Computed values

crystal; space group; method; result
RbSeF5; Pnma; DFT-HSE06; "calculated least direct gap 6.27 eV; calculated band gap with spin-orbit coupling 6.26 eV"
LiTaN2; C2/c; DFT-HSE06; "calculated least direct gap 1.72 eV; calculated band gap with spin-orbit coupling 1.67 eV; calculated least direct gap with spin-orbit coupling 1.67 eV"